When one impact of a neutral 15 eV Ar atom on two-dimensional WS2 monolayer (incident along the normal, aimed at a point 0.1 Å from the highest atom, which is S, on a line that passes 0.10 Å from S at the top and 1.73 Å from W 1.6 Å below the top, slab at 0 K, at the moment of the greatest force on the projectile) is calculated with RPBE on r²SCAN geometries (remark: not checked against measurements; one trajectory, not a mean), the P.E. w.r.t. the resting slab and a non-interacting projectile is 8.08 eV. We ran HSE06 ΔSCF on r²SCAN geometries on the nearest metal to an H on metal at interstitial H (charge -1) in a-InGaO (In:Ga = 1:2) (remark: not checked against measurements; a learned potential made the glass; without the cell's charged background, about 0.2 eV higher per unit of positive charge; some sites include a lasting rearrangement of the glass; most sites probably have a lower form) and found that its average Ga 2p chemical shift at 22 gallium sites from the mean gallium binding energy in the defect-free film is -0.31 eV, its minimum Ga 2p core-level binding-energy shift over 22 Ga sites (relative to the Ga mean in the defect-free film) is -0.61 eV, its Ga 2p binding energy minus its mean over Ga atoms in the defect-free film, highest of 22 sites where the atom in question is Ga is 0.14 eV, its mean Ga 2p binding-energy shift of the 8 sites coordinated by 3 O and 1 H, referenced to the mean for Ga in the defect-free film is -0.35 eV, its mean Ga 2p binding-energy shift of the 12 sites coordinated by 4 O and 1 H, referenced to the mean for Ga in the defect-free film is -0.29 eV and its average In 3d chemical shift at 10 indium sites from the mean indium binding energy in the defect-free film is -0.12 eV.